* Si diffusion along the Σ7 (321)[-111] symmetric tilt grain boundary in bcc Mo: RPBE (remark: the same calculation in r2SCAN missed its lab check) ΔE_sub of Si relative to the most stable Si state there 0.00 eV, relative energy of the substitutional Si–vacancy pair on Mo sites, referenced to the most stable Si state there 1.20 eV, excess energy of interstitial or interstitialcy Si over the most favorable Si state there 0.77 eV
* Si diffusion along the coincidence interface of W(001) with TiN(001), 8:9 coincidence cell, rotation angle 45°, TiN strained by -0.2% and -0.2%: RPBE (remark: the same calculation in r2SCAN missed its lab check; an idealized interface) ΔE_sub of Si relative to the most stable Si state there 0.02 eV, relative energy of the substitutional Si–vacancy pair on W sites, referenced to the most stable Si state there 0.56 eV, excess energy of interstitial or interstitialcy Si over the most favorable Si state there 0.00 eV